DFT results

compound & space group & system & functional & remark & result \\
\hline
CdBeTe2 & P3m1 & - & a search for surface states (r²SCAN+rVV10) & a learned potential puts a cut that couldn't be used 0.32 J/m² lower; the crystal distorts in a learned potential & theoretical combined extension of occupied and unoccupied surface states into the gap 0.65 eV \\
SbO$_5$P & C2/c & face: (1 1 0) & a search for surface states (r²SCAN) & - & theoretical combined extension of occupied and unoccupied surface states into the gap 1.98 eV; theoretical intrusion of filled surface bands into the bulk gap 1.88 eV; theoretical intrusion of empty surface bands into the bulk gap 0.10 eV \\
Mg$_2$SiO$_4$ & R$\bar{3}$ & - & a search for surface states (r²SCAN) & - & theoretical combined extension of occupied and unoccupied surface states into the gap 0.63 eV; theoretical intrusion of filled surface bands into the bulk gap 0.55 eV; theoretical intrusion of empty surface bands into the bulk gap 0.08 eV \\
GaPO$_4$ & P2$_1$/c & - & a search for surface states (r²SCAN) & - & theoretical combined extension of occupied and unoccupied surface states into the gap 0.24 eV; theoretical intrusion of filled surface bands into the bulk gap 0.12 eV; theoretical intrusion of empty surface bands into the bulk gap 0.12 eV \\
InAlP2 & P-4m2 & - & a search for surface states (r²SCAN) & may differ on a face or cut of like energy & theoretical combined extension of occupied and unoccupied surface states into the gap 0.67 eV; theoretical intrusion of filled surface bands into the bulk gap 0.04 eV; theoretical intrusion of empty surface bands into the bulk gap 0.63 eV \\
MgBaSbF & P4/nmm & - & a search for surface states (r²SCAN+rVV10) & - & theoretical combined extension of occupied and unoccupied surface states into the gap 0.26 eV; theoretical intrusion of filled surface bands into the bulk gap 0.26 eV; theoretical intrusion of empty surface bands into the bulk gap 0.00 eV \\
BeSiN$_2$ & P$\bar{4}$m2 & - & a search for surface states (r²SCAN) & may differ on a face or cut of like energy & theoretical combined extension of occupied and unoccupied surface states into the gap 0.83 eV; theoretical intrusion of filled surface bands into the bulk gap 0.63 eV; theoretical intrusion of empty surface bands into the bulk gap 0.19 eV \\
AlCuTe$_2$ & Pna2$_1$ & - & a search for surface states (r²SCAN+rVV10) & may differ on a face or cut of like energy & theoretical combined extension of occupied and unoccupied surface states into the gap 0.39 eV; theoretical intrusion of filled surface bands into the bulk gap 0.00 eV; theoretical intrusion of empty surface bands into the bulk gap 0.39 eV \\